[DFT (r2SCAN)] SrGeOSe2 [No. 19], at T = 600 K: lattice thermal conductivity within one 100 nm grain (a) = 0.76 W/(m K), lattice thermal conductivity within one 100 nm grain (b) = 0.47 W/(m K), lattice thermal conductivity within one 100 nm grain (c) = 0.47 W/(m K)
[r2SCAN+U] orthorhombic lutetium chromite, at T = 600 K: lattice thermal conductivity within one 100 nm grain (a) = 3.0 W/(m K), lattice thermal conductivity within one 100 nm grain (b) = 2.7 W/(m K), lattice thermal conductivity within one 100 nm grain (c) = 2.8 W/(m K)
[r2SCAN+U] dorallcharite (TlFe3(SO4)2(OH)6), at T = 300 K: lattice thermal conductivity within one 100 nm grain (a) = 1.6 W/(m K), lattice thermal conductivity within one 100 nm grain (b) = 1.6 W/(m K), lattice thermal conductivity within one 100 nm grain (c) = 1.2 W/(m K)
[DFT (r2SCAN)] gadolinium scandate [No. 148], at T = 300 K: lattice thermal conductivity within one 100 nm grain (a) = 4.0 W/(m K), lattice thermal conductivity within one 100 nm grain (b) = 4.0 W/(m K), lattice thermal conductivity within one 100 nm grain (c) = 3.6 W/(m K)
[DFT (r2SCAN)] PbBAsO5 [No. 144], at T = 300 K: lattice thermal conductivity within one 100 nm grain (a) = 0.61 W/(m K), lattice thermal conductivity within one 100 nm grain (b) = 0.61 W/(m K), lattice thermal conductivity within one 100 nm grain (c) = 2.1 W/(m K)
[DFT (r2SCAN)] YSc2AlS6 [No. 146], at T = 300 K: lattice thermal conductivity within one 100 nm grain (a) = 2.1 W/(m K), lattice thermal conductivity within one 100 nm grain (b) = 2.1 W/(m K), lattice thermal conductivity within one 100 nm grain (c) = 2.5 W/(m K)
[r2SCAN+rVV10] KPrTe4 [No. 125], at T = 300 K: lattice thermal conductivity within one 100 nm grain (a) = 1.3 W/(m K), lattice thermal conductivity within one 100 nm grain (b) = 1.3 W/(m K), lattice thermal conductivity within one 100 nm grain (c) = 0.46 W/(m K)
[r2SCAN+rVV10] Ba4In2Se2S5 [P4/mbm], at 600 K: lattice thermal conductivity within one 100 nm grain (a) = 0.65 W/(m K), lattice thermal conductivity within one 100 nm grain (b) = 0.65 W/(m K), lattice thermal conductivity within one 100 nm grain (c) = 0.63 W/(m K)
[r2SCAN+rVV10] BaP3 [P21/c], at 300 K: lattice thermal conductivity within one 100 nm grain (a) = 1.4 W/(m K), lattice thermal conductivity within one 100 nm grain (b) = 1.1 W/(m K), lattice thermal conductivity within one 100 nm grain (c) = 1.5 W/(m K)
[DFT (r2SCAN)] Sr2WN3 [No. 2], at T = 300 K: lattice thermal conductivity within one 100 nm grain (a) = 2.0 W/(m K), lattice thermal conductivity within one 100 nm grain (b) = 2.4 W/(m K), lattice thermal conductivity within one 100 nm grain (c) = 2.6 W/(m K)
[DFT (r2SCAN)] Na2Cu2Si4O11 [No. 2], at T = 300 K: lattice thermal conductivity within one 100 nm grain (a) = 3.3 W/(m K), lattice thermal conductivity within one 100 nm grain (b) = 2.5 W/(m K), lattice thermal conductivity within one 100 nm grain (c) = 1.5 W/(m K)
[r2SCAN+rVV10] MgAl2Te3Se [No. 1], at T = 300 K: lattice thermal conductivity within one 100 nm grain (a) = 2.8 W/(m K), lattice thermal conductivity within one 100 nm grain (b) = 2.8 W/(m K), lattice thermal conductivity within one 100 nm grain (c) = 3.4 W/(m K)